{"compound": "cubic VNi", "space_group": "Pm-3m, #221", "method": "vdW-DF2", "remark": "doubtful: the cell is unstable against strain in DFT", "elastic constant C11 [GPa]": 122.2, "elastic constant C12 [GPa]": 170.8, "elastic constant C44 [GPa]": 61.93}
{"compound": "tetragonal LaCaBa2Sb2", "space_group": "P-4m2, #115", "method": "PBEsol", "remark": "doubtful: the cell is unstable against strain in DFT", "elastic constant C11 [GPa]": 9.32, "elastic constant C12 [GPa]": 62.09, "elastic constant C13 [GPa]": 22.18, "elastic constant C33 [GPa]": 50.68, "elastic constant C44 [GPa]": 7.78}
{"compound": "cubic CuCo2Nb", "space_group": "Fm-3m, #225", "method": "SevenNet-0 (machine-learned potential)", "elastic constant C11 [GPa]": 195.9, "elastic constant C12 [GPa]": 202.7, "elastic constant C44 [GPa]": 40.01}
{"compound": "Ba3La", "space_group": "I4/mmm", "method": "MACE-MPA-0 (machine-learned potential)", "elastic constant C11 [GPa]": 15.34, "elastic constant C12 [GPa]": 10.66, "elastic constant C13 [GPa]": 10.47, "elastic constant C33 [GPa]": 6.45, "elastic constant C44 [GPa]": 9.13}
{"compound": "rhombohedral Ta2Sr3O8", "space_group": "R-3m, #166", "method": "SevenNet-0 (machine-learned potential)", "remark": "doubtful: the cell is unstable against strain in DFT", "elastic constant C11 [GPa]": 102.7, "elastic constant C12 [GPa]": 48.10, "elastic constant C13 [GPa]": 70.53, "elastic constant C33 [GPa]": 195.9, "elastic constant C44 [GPa]": -5.68}
{"compound": "tetragonal La3O4Cl", "space_group": "P4/mmm, #123", "method": "SG4", "remark": "doubtful: the cell is unstable against strain in DFT", "elastic constant C11 [GPa]": 147.1, "elastic constant C12 [GPa]": 46.68, "elastic constant C13 [GPa]": 17.05, "elastic constant C33 [GPa]": 66.77, "elastic constant C44 [GPa]": -7.92}
{"compound": "cubic CdSrRb2Cl6", "space_group": "Fm-3m, #225", "method": "MACE-MPA-0 (machine-learned potential)", "elastic constant C11 [GPa]": 44.76, "elastic constant C12 [GPa]": 12.50, "elastic constant C44 [GPa]": -3.61}
{"compound": "cubic IrSrLiH6", "space_group": "F-43m, #216", "method": "SevenNet-l3i5 (machine-learned potential)", "elastic constant C11 [GPa]": 57.59, "elastic constant C12 [GPa]": 24.43, "elastic constant C44 [GPa]": -108.3}
{"compound": "Rb2InBr5", "space_group": "P4/mmm", "method": "SevenNet-l3i5 (machine-learned potential)", "elastic constant C11 [GPa]": 16.08, "elastic constant C12 [GPa]": 1.37, "elastic constant C13 [GPa]": 4.27, "elastic constant C33 [GPa]": 33.03, "elastic constant C44 [GPa]": -0.66, "highest zone-centre vibration of the computed cell [cm⁻¹]": 175.4}
{"compound": "HfPtNiCu", "space_group": "F-43m", "method": "PBEsol", "remark": "doubtful: the cell is unstable against strain in DFT", "elastic constant C11 [GPa]": 152.3, "elastic constant C12 [GPa]": 212.5, "elastic constant C44 [GPa]": 69.27}
{"compound": "trigonal NiV2", "space_group": "P-3m1, #164", "method": "PET-OMat-S (machine-learned potential)", "elastic constant C11 [GPa]": 237.6, "elastic constant C12 [GPa]": 172.3, "elastic constant C13 [GPa]": 125.0, "elastic constant C33 [GPa]": 283.3, "elastic constant C44 [GPa]": 20.97}
{"compound": "Cu2In3", "space_group": "P-3m1", "method": "PET-OMAD-S (machine-learned potential)", "elastic constant C11 [GPa]": 84.84, "elastic constant C12 [GPa]": 72.82, "elastic constant C13 [GPa]": 57.67, "elastic constant C33 [GPa]": 98.20, "elastic constant C44 [GPa]": 11.28}